Simulation summary

Within GGA-PBEsol, CrHf7N4 (space group Pm) is found to have a calculated Eg of 0.00 eV.